Task: estimate the DFT (LDA) result for the (100) surface of PdFeOTe [P4/nmm] (7.7 Å slab).
Answer: mean density of states in a window of roughly ±0.2 eV centred on E$_F$ 0.742 states/eV per atom, spin polarisation near the Fermi level -46.07 % and maximum site-projected spin moment 2.797 Bohr magnetons

Task: estimate the DFT-r2SCAN result for the (101) surface of MnAl [P4/mmm] (6.4 Å film).
Answer: mean density of states in a window of roughly ±0.2 eV centred on E$_F$ 0.573 states/eV per atom, spin polarisation near the Fermi level -26.87 % and maximum site-projected spin moment 3.374 Bohr magnetons

Task: estimate the optB86b-vdW result for SnTiO$_3$ [P2$_1$/m].
Answer: calculated direct gap E$_g$,dir 2.402 eV

Task: estimate the PBEsol+U result for the (010) surface of Na2Li2NpO5 [Cm] (4.5 Å film) (remark: doubtful: it includes the strain energy of another functional's geometry).
Answer: surface energy γ 0.51 J/m²